Simulation summary

C$_{10}$H$_8$MnN$_{14}$ (P$\bar{1}$, No. 2); r²SCAN+rVV10; dE_g/dP -103 meV/GPa; theoretical bandgap volume deformation potential α$_V$ 1.47 eV; theoretical rate of change of the minimum vertical gap with the natural logarithm of volume 1.54 eV; volume scaling exponent of the magnetic moment -0.03; bulk modulus B 14.2 GPa
Cs4Y3UTe8 (R-3m); r²SCAN+rVV10; average Bader charge of Cs 0.75 e; average Bader charge of Y 1.89 e; average Bader charge of U 1.72 e; average Bader charge of Te -1.30 e
ZnF$_2$·4H$_2$O (Pca2$_1$, No. 29); r²SCAN+rVV10; electron effective mass m$_e$* along the b direction 0.50 m_e; m$_e$* along c 0.50 m_e; electron m* (∥ a) 0.51 m_e
potassium ytterbium bromide KYbBr$_3$ (Cm, No. 8); r²SCAN+rVV10; energy above hull (E$_{hull}$) 83 meV/atom; E$_{coh}$ 3.57 eV/atom; mass density 4.18 g/cc; formation energy E$_f$ calculated with spin–orbit coupling (SOC) -2.021 eV/atom
LaRu2RhGa4 (R-3m); r²SCAN; La 5d electron count per atom (filled states) 2.1; occupied La 5d band centre relative to E$_F$ -1.94 eV; La 4f electron count per atom (filled states) 0.1; occupied La 4f band centre relative to E$_F$ -1.46 eV; Ru 4d electron count per atom (filled states) 7.5; occupied Ru 4d band centre relative to E$_F$ -1.92 eV
Sc-Ir-Ga compound Sc$_3$IrGa$_5$ (P$\bar{6}$2m, No. 189); r²SCAN; average atomic basin volume of scandium from Bader analysis 11.6 Å3; average atomic basin volume of iridium from Bader analysis 24.6 Å3; average atomic basin volume of gallium from Bader analysis 19.4 Å3
Ru-Cu-Zn compound RuCuZn (P4/nmm, No. 129); r²SCAN; hyperbolic window width 0.00 eV; mean imaginary dielectric constant ε₂ due to interband transitions at wavelengths of 800 to 2500 nm 39
nickel platinum germanide Ni$_2$PtGe$_4$ (R$\bar{3}$m, No. 166); r²SCAN; L* 77; a* coordinate in CIELAB color space 1; CIELAB b* (+ yellow, − blue) -4; C* 5
C$_6$H$_6$BBrO$_2$ (P$\bar{1}$, No. 2); r²SCAN+rVV10; average atomic basin volume of carbon from Bader analysis 11.6 Å3; average atomic basin volume of hydrogen from Bader analysis 5.1 Å3; average atomic basin volume of boron from Bader analysis 2.1 Å3; average atomic basin volume of oxygen from Bader analysis 17.0 Å3; average atomic basin volume of bromine from Bader analysis 35.7 Å3
HfVB4 (P6/mmm); r²SCAN; real dielectric function ε$_1$(633 nm) -4.3; imaginary part of the dielectric function at 633 nm 16
Sc-Pd-Sn compound ScPd$_{12}$Sn$_3$ (P4/mmm, No. 123); r²SCAN; average atomic basin volume of scandium from Bader analysis 9.9 Å3; average atomic basin volume of palladium from Bader analysis 16.6 Å3; average atomic basin volume of tin from Bader analysis 15.5 Å3
ordered Ta$_{0.5}$Nb$_{0.5}$C (R$\bar{3}$m, No. 166); r²SCAN; Ta 5d contribution to N(E$_F$) in states per eV per Ta atom 0.37; Nb 4d contribution to N(E$_F$) in states per eV per Nb atom 0.58; C 2p contribution to N(E$_F$) in states per eV per C atom 0.15
Sn (I41/amd); r²SCAN; interband part of Im ε(ω) at a photon energy of 3 eV 5.6; interband part of Im ε(ω) at a photon energy of 5 eV 2.7
Sc12Ni6Pt (Im-3); r²SCAN; average volume per atom 18.5 A^3/atom
yttrium silver fluoride YAg$_3$F$_6$ (R$\bar{3}$c, No. 167); r²SCAN; dE_g/dP -83.9 meV/GPa; theoretical bandgap volume deformation potential α$_V$ 2.34 eV; theoretical rate of change of the minimum vertical gap with the natural logarithm of volume 0.65 eV; bulk modulus B 27.9 GPa
Ca-Pd-In compound Ca$_2$Pd$_2$In$_3$ (C2/m, No. 12); r²SCAN; magnitude of C$_Q$(Pd) 127 MHz; highest Pd NQR frequency 37.6 MHz